First-principles data

## AuCu3-type Pd3Mg
the RPA on formation and cohesion (on PBEsol's orbitals) results
cohesive energy E_coh from ACFDT-RPA: 3.49 eV/atom
ΔE_f^RPA: -0.49 eV/atom

## MnCaSr3O5 (C2/m, #12)
r2SCAN+U results
enthalpy of formation: -2.82 eV/atom

## Co4MnPr (P63/mmc, #194)
r²SCAN results
ρ: 7.98 g cm⁻³
N(E_F): 0.54 per eV per atom

## SnTl4Se2S2 (P-1, #2)
r2SCAN+rVV10 results
ρ: 7.11 g cm⁻³
decomposition energy ΔE_d (compound minus competing phases): 10 meV per atom
E_coh: 3.20 eV/atom

## CdRhLa2 (Fm-3m, #225)
r²SCAN results
enthalpy of formation: -0.44 eV/atom

## γ-ZnCl2
r²SCAN results
ρ: 3.02 g cm⁻³
decomposition energy ΔE_d (compound minus competing phases): -746 meV per atom
E_coh: 2.74 eV/atom
experiment: density = 3.09 g/cm³ (β, calculated from lattice parameters); ZnCl2 (phase not stated): cohesive energy = 184.8 kcal/mol (298 K)

## K2Ge2O5 (R3, #146)
r²SCAN results
volume: 15.6 Å³ per atom

## SnRhBa (P63/mmc, #194)
r²SCAN results
enthalpy of formation: -0.55 eV/atom

## Lu2Y3P4 (R-3m)
r2SCAN+rVV10 results
volume: 23.6 Å³ per atom

## GeF4 (I41/amd, #141)
r2SCAN+rVV10 results
enthalpy of formation: -2.50 eV/atom

## MnNa2TeO6 (P-31c, #163)
r²SCAN results
volume: 11.9 Å³ per atom

## In2Si2O7 (C2/m), start: r²SCAN
GW (G0W0 from r2SCAN) results
calculated band gap: 5.66 eV

## PdCs2O2 (Immm, #71)
GGA-PBE results
enthalpy of formation: -0.87 eV/atom

## Hg3Na2F12 (C2/m, #12)
r²SCAN results
magnetization M: 0.00 μB/atom

## Rb2FeO3 (C2/m)
r2SCAN+U results
volume: 19.3 Å³ per atom

## Pb2BaF6 (Pnma, #62)
PBE0 results
enthalpy of formation: -2.94 eV/atom